Formula & Space group & System & Functional & E_surf [J m⁻²] \\
\hline
(100)-oriented AgGeInS4 surface & Pna21, orthorhombic & - & r2SCAN & 0.39 \\
HfSe2S & P21/m & (101) surface & r²SCAN+rVV10 & 0.36 \\
Be8Ge8BiP15 & P1 & (011) surface & r2SCAN & 1.07 \\
(10-10)-oriented Be6I13K surface & R-3, rhombohedral & - & r²SCAN+rVV10 & 0.21 \\
(0001)-oriented MoN5Si2Ta surface & R3m, rhombohedral & - & r2SCAN & 0.08 \\
(011)-oriented BaHgSe2 surface & Pmc21, orthorhombic & - & r²SCAN+rVV10 & 0.60 \\
CuMg4O5 & C2/m & (113) surface & r²SCAN+U & 1.13 \\
(100)-oriented AsGa4Sb3 surface & P-43m, cubic & - & r²SCAN+rVV10 & 0.86 \\
ScMo3 & Fm-3m & (100) surface & r2SCAN & 2.30 \\
Mn5GeSi2 & Cmcm & (100) surface & r2SCAN & 1.60 \\
Ac3SnC & Pm-3m & (100) surface & r²SCAN+rVV10 & 0.71 \\
Ta2V3S8 & C2/m & (11-1) surface & r2SCAN & 0.56 \\
(110)-oriented Bi17GdSSe18Te17 surface & Cm, monoclinic & - & r²SCAN+rVV10 & 0.36 \\
Cs3BiS3 & P213 & (111) surface & r2SCAN & 0.22 \\
(0001)-oriented Au2CsLuSb2 surface & P63/mmc, hexagonal & - & r2SCAN & 0.34 \\
(001)-oriented Co4Fe5Si surface & Cmmm, orthorhombic & - & r2SCAN & 2.53 \\